Simulation summary

## PbNb2O6 (lead metaniobate) [C2/c], (110)-oriented surface
DFT-r2SCAN results
surface energy: 0.67 J/m²

## Cu5Ga3Al2Se9S (11-2) surface [C2]
DFT-r2SCAN results
surface energy: 0.46 J/m²

## Hf2RhIrBi2 (112) surface [P-4m2]
r2SCAN+rVV10 results
surface energy: 1.74 J/m²

## RbBiF4 (110) surface [Ama2]
DFT-r2SCAN results
remark: perhaps lowered by a distortion
surface energy: 0.32 J/m²

## Mo2CH (10-17) surface [R-3m]
DFT-r2SCAN results
surface energy: 2.38 J/m²

## Mn3Co3GeSiP (20-21) surface [P-6]
DFT-r2SCAN results
surface energy: 1.74 J/m²

## Hf3TiO8 (100) surface [I-42m]
DFT-r2SCAN results
surface energy: 1.57 J/m²

## CaPb5 [P-3m1], (10-11) surface
DFT-r2SCAN results
surface energy: 0.40 J/m²